DFT results

1. TiWGe (P-62m), at 6 GPa: PBEsol N(E) within ~0.2 eV of EF 0.871 states/eV per atom
2. strontium lanthanum gallium oxide (SrLaGaO₄) (I4mm, no. 107): PBEsol a-axis lattice constant 3.840 Å, cell length c 12.48 Å, mass per unit volume 6.500 g/cc, mean NN distance 2.103 Å, d_min(La–first shell) 2.360 Å, d_max from La to its first coordination shell 2.732 Å; vs lab value: SrLaGaO4 (K2NiF4 type, I4/mmm): density = 6.388 g/cm³